Simulation summary

A surface Ge atom (bonded to 3 Ge, and to Hf of the adsorbate; 0.3 Å below the adsorbate-free surface's top heavy atom) beside intact adsorbed HfCl4 on unpassivated germanium (100) in the p(2×2) tilted-dimer structure (adsorbed at an areal density of 0.78/nm²) was studied in PBEsol ΔSCF on r2SCAN+rVV10 geometries (remark: its lab check passed, but had no case like this; a 3p hole stands in for the 3d one), where its core-level Ge 3d5/2 binding energy (from the vacuum level of the adsorbate-free surface, calibrated to one measured line) equals 33.53 eV and its core-level Ge 3d5/2 binding-energy shift (relative to the substrate's own line) equals -0.29 eV.